{"compound": "a-InGaZnO4 model prepared by cooling at 270 K/ps", "system": "Ga atom (bonded to 4 O; 3.48 Å from the defect) at interstitial H (charge -1; as H on metal; nearest metals Ga at 1.5 Å, Zn at 2.5 Å, In at 2.6 Å, Zn at 2.9 Å and In at 3.3 Å)", "method": "r²SCAN", "remark": "such values missed their lab check; a learned potential made the glass; usually not the lowest form at this charge", "NQCC C_Q for Ga-71 [MHz]": -15.5, "electric field gradient asymmetry parameter": 0.76}
{"compound": "amorphous 3:1:2 indium-gallium-zinc oxide", "system": "Ga atom (bonded to 4 O; 3.05 Å from the defect) at interstitial H (charge -1; as H on metal; nearest metals In at 1.7 Å, Ga at 1.9 Å, Zn at 2.9 Å, Ga at 3.0 Å and Ga at 3.2 Å)", "method": "LAK on r²SCAN geometries", "remark": "such values missed their lab check; a learned potential made the glass; usually not the lowest form at this charge", "NQCC C_Q for Ga-71 [MHz]": 13.4}
{"compound": "Ga2O3 with an amorphous structure", "system": "Ga atom (bonded to 4 O; to 5 O without the defect; 3.17 Å from the defect) at an O vacancy (charge +2; the missing O was bonded to 3 Ga; nearest metals Ga at 2.1 Å, Ga at 2.4 Å, Ga at 3.0 Å, Ga at 3.2 Å and Ga at 3.5 Å)", "method": "HSE06 on r²SCAN geometries", "remark": "such values missed their lab check; a learned potential made the glass; the structure isn't a minimum in HSE06; includes a lasting rearrangement of the glass", "NQCC C_Q for Ga-71 [MHz]": -13.0}
{"compound": "amorphous In-Ga-Zn oxide (In:Ga:Zn = 2:2:1)", "system": "Ga atom (bonded to 4 O at 1.82 to 1.89 Å) (the higher in coupling of 2 such), defect-free, quenched sample 4", "method": "r²SCAN", "remark": "such values missed their lab check; a learned potential made the glass", "NQCC C_Q for Ga-71 [MHz]": 24.8, "electric field gradient asymmetry parameter": 0.60}